{"compound": "chalcopyrite-type CuPN₂", "system": "-2.4% [001] uniaxial strain", "method": "mBJ", "onset of strong absorption (10 per μm) [eV]": 3.646, "reflectance at 589 nm [%]": 16.71, "refractive index at 589 nm": 2.383, "extinction coefficient at 589 nm": 0.000, "refractive index at 193 nm": 2.008, "extinction coefficient at 193 nm": 0.784}
{"compound": "BaYCuTe₃", "space_group": "Cmcm", "method": "DFT (r2SCAN)", "onset of strong absorption (10 per μm) [eV]": 2.462, "reflectance at 589 nm [%]": 29.65, "refractive index at 589 nm": 3.386, "extinction coefficient at 589 nm": 0.119, "refractive index at 193 nm": 1.750, "extinction coefficient at 193 nm": 2.108}
{"compound": "Rb2LiAlH6", "space_group": "Fm-3m", "method": "TASK", "onset of strong absorption (10 per μm) [eV]": 6.914, "reflectance at 589 nm [%]": 6.468, "refractive index at 589 nm": 1.682, "extinction coefficient at 589 nm": 0.000, "refractive index at 193 nm": 2.223, "extinction coefficient at 193 nm": 0.011}
{"compound": "Sr₂ScRuO₆", "space_group": "P1̄", "system": "lattice parameters set to Sr₂LaRuO₆ values", "method": "DFT-PBEsol", "onset of strong absorption (10 per μm) [eV]": 1.490, "reflectance at 589 nm [%]": 32.27, "refractive index at 589 nm": 2.718, "extinction coefficient at 589 nm": 1.493, "refractive index at 193 nm": 1.711, "extinction coefficient at 193 nm": 1.425}
{"compound": "N (elemental nitrogen)", "space_group": "C222₁", "system": "under an applied pressure of 1 GPa", "experiment": "N2 (solid) at ambient pressure: refractive index 1.22 (4 K)", "method": "MS1", "onset of strong absorption (10 per μm) [eV]": 8.643, "reflectance at 589 nm [%]": 3.182, "refractive index at 589 nm": 1.434, "extinction coefficient at 589 nm": 0.000, "refractive index at 193 nm": 1.578, "extinction coefficient at 193 nm": 0.000}
{"compound": "AgC₄N₃ (silver(I) tricyanomethanide)", "space_group": "Ima2", "method": "B1WC", "onset of strong absorption (10 per μm) [eV]": 4.817, "reflectance at 589 nm [%]": 9.810, "refractive index at 589 nm": 1.912, "extinction coefficient at 589 nm": 0.000, "refractive index at 193 nm": 1.587, "extinction coefficient at 193 nm": 1.512}
{"compound": "SeO₂ (selenium(IV) oxide)", "space_group": "P4₂/mbc", "system": "-2.4% [100] uniaxial strain", "experiment": "unstrained SeO2 (P42/mbc): refractive index 1.76 (at 589 nm)", "method": "HSE06+D3(BJ)", "onset of strong absorption (10 per μm) [eV]": 5.429, "reflectance at 589 nm [%]": 11.43, "refractive index at 589 nm": 2.022, "extinction coefficient at 589 nm": 0.000, "refractive index at 193 nm": 2.770, "extinction coefficient at 193 nm": 1.170}
{"compound": "Cu₂ZnSiTe₄", "space_group": "P1", "method": "hybrid DFT (HSE06)", "onset of strong absorption (10 per μm) [eV]": 1.852, "reflectance at 589 nm [%]": 33.47, "refractive index at 589 nm": 3.570, "extinction coefficient at 589 nm": 0.761, "refractive index at 193 nm": 1.966, "extinction coefficient at 193 nm": 2.251}
{"compound": "Li6PO5I", "space_group": "F-43m", "method": "DFT-PBEsol", "onset of strong absorption (10 per μm) [eV]": 5.989, "reflectance at 589 nm [%]": 9.388, "refractive index at 589 nm": 1.883, "extinction coefficient at 589 nm": 0.000, "refractive index at 193 nm": 2.950, "extinction coefficient at 193 nm": 0.400}
{"compound": "MgGeS₃", "space_group": "Pnma", "method": "r²SCANh", "onset of strong absorption (10 per μm) [eV]": 1.784, "reflectance at 589 nm [%]": 38.90, "refractive index at 589 nm": 3.950, "extinction coefficient at 589 nm": 1.165, "refractive index at 193 nm": 2.569, "extinction coefficient at 193 nm": 1.994}
{"compound": "beta-PbO", "space_group": "Pbcm", "system": "+1% uniaxial strain along [010]", "experiment": "unstrained PbO (massicot, Pbcm): refractive index 2.51 (at 589 nm)", "method": "AK13", "onset of strong absorption (10 per μm) [eV]": 3.532, "reflectance at 589 nm [%]": 17.81, "refractive index at 589 nm": 2.460, "extinction coefficient at 589 nm": 0.000, "refractive index at 193 nm": 2.064, "extinction coefficient at 193 nm": 1.447}
{"compound": "monoclinic indium orthotantalate", "system": "biaxially strained by +2% in the (010) plane, cell otherwise fixed", "method": "DD-RSH-CAM", "onset of strong absorption (10 per μm) [eV]": 6.367, "reflectance at 589 nm [%]": 11.10, "refractive index at 589 nm": 1.999, "extinction coefficient at 589 nm": 0.000, "refractive index at 193 nm": 2.807, "extinction coefficient at 193 nm": 0.191}